Simulation summary

HSE06 predicts that the GeSiN2O(010) surface in Cm (film thickness 9.0 Å) has an electron affinity χ of 4.25 eV.

PBEsol+D3(BJ) gives a two-dimensional crystal of ordered Cd0.75Hg0.25Cl1.25Br0.75 in Cm (2-layer-thick film) (remark: doubtful) an electron affinity χ of 4.85 eV.

LDA predicts that a two-dimensional crystal of Si3H (outermost H replaced by F) has an electron affinity χ of 5.90 eV.

PBE predicts that the cubic V4GaS8(001) surface (film thickness 4.9 Å) has an electron affinity χ of 5.10 eV.

PBE predicts that a (110)-cut slab of ZnO (thickness ≈ 10 Å, Mg substituted for the outermost Zn) has an electron affinity χ of 3.80 eV.

LDA predicts that the chalcopyrite AgGaSe2(110) surface (film thickness 8.4 Å) has an electron affinity χ of 4.54 eV.

HSE06@PBE gives the Si(001) surface (10.9 Å film with H-terminated surfaces) an electron affinity χ of 3.54 eV.

revTPSS predicts that a two-dimensional crystal of ordered GeS0.25Te0.75 (remark: doubtful) has an electron affinity χ of 3.38 eV.